{"formula": "ZrO2:Bi (Pca2₁, 12.5% cation-site substitution, 3.12% of O sites vacant for charge balance)", "case": "fully relaxed, one Zr28Bi4O62 special quasirandom structure (SQS), single-domain, x_1 along the long axis and x_3 along P, with P referenced to fluorite", "xc": "DFT (PBEsol)", "remark": "not checked against measurements", "elastic constant C44 [GPa]": 70, "elastic constant C55 [GPa]": 38, "elastic constant C66 [GPa]": 89}
{"formula": "Pca2₁ ZrO2 with Sr on 3.12% and Mo on 3.12% of the cation sites", "case": "fully relaxed, one Zr30SrMoO64 special quasirandom structure (SQS), single-domain, x_1 along the long axis and x_3 along P, with P referenced to fluorite", "xc": "DFT (PBEsol)", "remark": "not checked against measurements", "elastic constant C44 [GPa]": 77, "elastic constant C55 [GPa]": 75, "elastic constant C66 [GPa]": 111}
{"formula": "polar orthorhombic (Pca21) ZrO2 with Mg on 3.12% of the cation sites and compensating vacancies on 1.56% of the O sites", "case": "(111) film at -3% biaxial strain, one quasi-random Zr31MgO63 cell, single domain, axis 1 the long one and 3 along the polarization as counted from fluorite", "xc": "DFT-LDA", "remark": "not checked against measurements", "elastic constant C44 [GPa]": 82, "elastic constant C55 [GPa]": 91, "elastic constant C66 [GPa]": 124}
{"formula": "Hf0.25Zr0.75O2:Ca (Pca2₁, 3.12% cation-site substitution, 1.56% of O sites vacant for charge balance)", "case": "fully relaxed, one Zr24Hf7CaO63 special quasirandom structure (SQS), single-domain, x_1 along the long axis and x_3 along P, with P referenced to fluorite", "xc": "r2SCAN meta-GGA", "remark": "not checked against measurements", "elastic constant C44 [GPa]": 83, "elastic constant C55 [GPa]": 77, "elastic constant C66 [GPa]": 112}
{"formula": "HfO2:Er (Pca2₁, 6.25% cation-site substitution, 1.56% of O sites vacant for charge balance)", "case": "biaxially strained (+2%) (001) film, one Hf30Er2O63 special quasi-random supercell, monodomain state, direction 1 the long axis and direction 3 the polar axis, with P measured from fluorite", "xc": "r2SCAN meta-GGA", "remark": "not checked against measurements", "elastic constant C44 [GPa]": 84, "elastic constant C55 [GPa]": 55, "elastic constant C66 [GPa]": 97}
{"formula": "polar orthorhombic (Pca21) Hf0.5Zr0.5O2 with Y on 6.25% of the cation sites and F on 3.12% of the anion sites", "case": "fully relaxed, one Hf15Zr15Y2O62F2 special quasirandom structure (SQS), single-domain, x_1 along the long axis and x_3 along P, with P referenced to fluorite", "xc": "DFT (PBEsol)", "remark": "not checked against measurements", "elastic constant C44 [GPa]": 84, "elastic constant C55 [GPa]": 84, "elastic constant C66 [GPa]": 119}
{"formula": "Hf0.5Zr0.5O2:Sr (Pca2₁, 3.12% cation-site substitution, 1.56% of O sites vacant for charge balance)", "case": "biaxially strained (-1%) (111) film, one Zr16Hf15SrO63 special quasi-random supercell, monodomain state, direction 1 the long axis and direction 3 the polar axis, with P measured from fluorite", "xc": "DFT (PBEsol)", "remark": "not checked against measurements", "elastic constant C44 [GPa]": 84, "elastic constant C55 [GPa]": 85, "elastic constant C66 [GPa]": 118}
{"formula": "ZrO2, polar orthorhombic Pca21 structure, O sublattice 3.12% vacant with no charge compensation", "case": "(001) film, biaxial misfit strain -2%, Zr32O62 computational cell, one domain, axis 1 longest, P defined relative to fluorite and pointing along axis 3", "xc": "DFT (PBEsol)", "remark": "not checked against measurements", "elastic constant C44 [GPa]": 84, "elastic constant C55 [GPa]": 95, "elastic constant C66 [GPa]": 138}
{"formula": "Pca2₁ HfO2 with Y on 6.25% and Nb on 6.25% of the cation sites", "case": "biaxially strained (-2%) (001) film, one Hf28Y2Nb2O64 special quasi-random supercell, monodomain state, direction 1 the long axis and direction 3 the polar axis, with P measured from fluorite", "xc": "r²SCAN+rVV10", "remark": "not checked against measurements", "elastic constant C44 [GPa]": 98, "elastic constant C55 [GPa]": 107, "elastic constant C66 [GPa]": 155}
{"formula": "polar orthorhombic (Pca21) HfO2 with Ca on 6.25% of the cation sites and compensating vacancies on 3.12% of the O sites", "case": "stress-free, one quasi-random Hf30Ca2O62 cell, single domain, axis 1 the long one and 3 along the polarization as counted from fluorite", "xc": "DFT-LDA", "remark": "not checked against measurements", "elastic constant C44 [GPa]": 87, "elastic constant C55 [GPa]": 84, "elastic constant C66 [GPa]": 117}
{"formula": "polar Pca2₁ ZrO2 with anion-site N at 3.12% and charge-compensating O vacancies at 1.56% of the O sites", "case": "(001) film, biaxial misfit strain 0%, Zr32O61N2 computational cell, one domain, axis 1 longest, P defined relative to fluorite and pointing along axis 3", "xc": "r²SCAN+rVV10", "remark": "not checked against measurements", "elastic constant C44 [GPa]": 82, "elastic constant C55 [GPa]": 84, "elastic constant C66 [GPa]": 116}
{"formula": "HfO2:Mg (Pca2₁, 3.12% cation-site substitution, 1.56% of O sites vacant for charge balance)", "case": "biaxially strained (+2%) (001) film, one Hf31MgO63 special quasi-random supercell, monodomain state, direction 1 the long axis and direction 3 the polar axis, with P measured from fluorite", "xc": "r2SCAN meta-GGA", "remark": "not checked against measurements", "elastic constant C44 [GPa]": 83, "elastic constant C55 [GPa]": 58, "elastic constant C66 [GPa]": 100}
{"formula": "Pca2₁ Hf0.5Zr0.5O2 with La on 6.25% and Ta on 6.25% of the cation sites", "case": "fully relaxed, one Hf14Zr14La2Ta2O64 special quasirandom structure (SQS), single-domain, x_1 along the long axis and x_3 along P, with P referenced to fluorite", "xc": "r2SCAN meta-GGA", "remark": "not checked against measurements", "elastic constant C44 [GPa]": 85, "elastic constant C55 [GPa]": 78, "elastic constant C66 [GPa]": 116}
{"formula": "Pca2₁ Hf0.5Zr0.5O2 with Al on 6.25% and W on 3.12% of the cation sites", "case": "fully relaxed, one Zr15Hf14Al2WO64 special quasirandom structure (SQS), single-domain, x_1 along the long axis and x_3 along P, with P referenced to fluorite", "xc": "DFT-LDA", "remark": "not checked against measurements", "elastic constant C44 [GPa]": 85, "elastic constant C55 [GPa]": 85, "elastic constant C66 [GPa]": 122}
{"formula": "Hf0.5Zr0.5O2:Ba (Pca2₁, 3.12% cation-site substitution, 1.56% of O sites vacant for charge balance)", "case": "biaxially strained (-1%) (001) film, one Zr16Hf15BaO63 special quasi-random supercell, monodomain state, direction 1 the long axis and direction 3 the polar axis, with P measured from fluorite", "xc": "DFT-LDA", "remark": "not checked against measurements", "elastic constant C44 [GPa]": 90, "elastic constant C55 [GPa]": 94, "elastic constant C66 [GPa]": 130}
{"formula": "ZrO2:Zn (Pca2₁, 3.12% cation-site substitution, 1.56% of O sites vacant for charge balance)", "case": "biaxially strained (-2%) (001) film, one Zr31ZnO63 special quasi-random supercell, monodomain state, direction 1 the long axis and direction 3 the polar axis, with P measured from fluorite", "xc": "DFT (PBEsol)", "remark": "not checked against measurements", "elastic constant C44 [GPa]": 77, "elastic constant C55 [GPa]": 83, "elastic constant C66 [GPa]": 125}
{"formula": "polar orthorhombic (Pca21) HfO2 with Ca on 6.25% of the cation sites and compensating vacancies on 3.12% of the O sites", "case": "(001) film at +2% biaxial strain, one quasi-random Hf30Ca2O62 cell, single domain, axis 1 the long one and 3 along the polarization as counted from fluorite", "xc": "DFT (PBEsol)", "remark": "not checked against measurements", "elastic constant C44 [GPa]": 77, "elastic constant C55 [GPa]": 58, "elastic constant C66 [GPa]": 90}
{"formula": "Hf0.5Zr0.5O2 in the polar orthorhombic Pca2_1 structure with Y replacing 12.5% and Ti replacing 6.25% of the cations, charge-balanced by vacancies on 3.12% of the O sites", "case": "fully relaxed, one Hf13Zr13Y4Ti2O62 special quasirandom structure (SQS), single-domain, x_1 along the long axis and x_3 along P, with P referenced to fluorite", "xc": "HSE06 hybrid DFT", "remark": "not checked against measurements; the polar phase is strongly distorted", "elastic constant C44 [GPa]": 74, "elastic constant C55 [GPa]": 64, "elastic constant C66 [GPa]": 86}
{"formula": "polar orthorhombic (Pca21) Hf0.5Zr0.5O2 with Ga on 6.25% of the cation sites and compensating vacancies on 1.56% of the O sites", "case": "(111) film at +1% biaxial strain, one quasi-random Hf15Zr15Ga2O63 cell, single domain, axis 1 the long one and 3 along the polarization as counted from fluorite", "xc": "r²SCAN+rVV10", "remark": "not checked against measurements", "elastic constant C44 [GPa]": 75, "elastic constant C55 [GPa]": 65, "elastic constant C66 [GPa]": 103}
{"formula": "polar orthorhombic (Pca21) ZrO2 with Ti on 25% of the cation sites", "case": "fully relaxed, one Zr24Ti8O64 special quasirandom structure (SQS), single-domain, x_1 along the long axis and x_3 along P, with P referenced to fluorite", "xc": "DFT-LDA", "remark": "not checked against measurements", "elastic constant C44 [GPa]": 77, "elastic constant C55 [GPa]": 76, "elastic constant C66 [GPa]": 119}
{"formula": "polar orthorhombic (Pca21) Hf0.5Zr0.5O2 with Sm on 18.8% of the cation sites and compensating vacancies on 4.69% of the O sites", "case": "stress-free, one quasi-random Hf13Zr13Sm6O61 cell, single domain, axis 1 the long one and 3 along the polarization as counted from fluorite", "xc": "r²SCAN+rVV10", "remark": "not checked against measurements; the polar phase is strongly distorted; a more distorted form of the stress-free polar phase is lower", "elastic constant C44 [GPa]": 61, "elastic constant C55 [GPa]": 64, "elastic constant C66 [GPa]": 77}
{"formula": "ZrO2:Y (Pca2₁, 6.25% cation-site substitution, 1.56% of O sites vacant for charge balance)", "case": "biaxially strained (+3%) (001) film, one Zr30Y2O63 special quasi-random supercell, monodomain state, direction 1 the long axis and direction 3 the polar axis, with P measured from fluorite", "xc": "DFT (PBEsol)", "remark": "not checked against measurements", "elastic constant C44 [GPa]": 68, "elastic constant C55 [GPa]": 37, "elastic constant C66 [GPa]": 71}
{"formula": "polar orthorhombic (Pca21) HfO2 with Ti on 6.25% of the cation sites", "case": "biaxially strained (0%) (111) film, one Hf30Ti2O64 special quasi-random supercell, monodomain state, direction 1 the long axis and direction 3 the polar axis, with P measured from fluorite", "xc": "r2SCAN meta-GGA", "remark": "not checked against measurements", "elastic constant C44 [GPa]": 93, "elastic constant C55 [GPa]": 82, "elastic constant C66 [GPa]": 131}
{"formula": "ZrO2:Ga (Pca2₁, 6.25% cation-site substitution, 1.56% of O sites vacant for charge balance)", "case": "biaxially strained (+3%) (001) film, one Zr30Ga2O63 special quasi-random supercell, monodomain state, direction 1 the long axis and direction 3 the polar axis, with P measured from fluorite", "xc": "DFT (PBEsol)", "remark": "not checked against measurements; the polar phase is strongly distorted", "elastic constant C44 [GPa]": 64, "elastic constant C55 [GPa]": 18, "elastic constant C66 [GPa]": 60}